Ge(100)-(2×1), with one H on each dimer atom, reaction Ge-H* + Ti(OiPr)4 → Ge-Ti(OiPr)3* + iPrOH (ligand exchange on a hydrogen-ended surface), 1.28 nm² cell by r2SCAN+rVV10 → length of the new Ti-Ge bond in the product 2.61 Å